Computed values

| crystal | case | theory | remark | ΔE<sub>ads</sub> (negative means binding) [eV] |
|---|---|---|---|---|
| CH<sub>4</sub> adsorbed on fluorinated monoclinic HfO<sub>2</sub>(001) with 7.6 bridging F per nm² | associative (non-dissociative) adsorption at 0.95 nm⁻² | rev-vdW-DF2//r2SCAN+rVV10 | not checked against measurements; one of several forms of this termination; the surface is metastable, as it has a lower form | -0.19 |
| OH adsorbed on bare cubic TaN(100), distorted | coverage 0.65 per nm², intact | RPBE | the same calculation in r2SCAN+rVV10 missed its lab check; the thin slab distorts; the surface is metastable, as it has a lower form | -4.14 |